Computed values

| Crystal | Space group | Functional | Bare intraband plasma frequency ħω_p [eV] | Lowest plasmon energy [eV] | Opaque-surface solar absorptance α_sol [%] | Light transmittance τv of a 10 nm layer [%] | Mean imaginary part of the interband dielectric function from 800 to 2500 nm |
|---|---|---|---|---|---|---|---|
| CoNOPa | P4/mmm, #123 | r2SCAN meta-GGA | 3.20 | 15.12 | 66 | 45 | 4.2 |